{"formula": "hafnium titanate (HfTiO4)", "sg": "Pmmn, orthorhombic", "case": "at 15 GPa", "xc": "DFT (PBE)", "remark": "doubtful", "hole mass (harmonic mean over directions) [m_e]": 1.086}